First-principles data

DFT-r2SCAN run on NiI2, two-dimensional crystal finished: ionization potential = 5.9 eV
DFT-HSE06 run on Bi2Sb2SeS3Te2, two-dimensional crystal (remark: doubtful) finished: ionization potential = 6.2 eV
HSE06@PBE run on ordered MoSe0.5S1.5, two-dimensional crystal, -0.8% uniaxial strain along the shortest lattice vector finished: ionization potential = 5.8 eV
DFT-PBEsol run on TlI, two-dimensional crystal, isotropic in-plane strain of +1% finished: ionization potential = 5.2 eV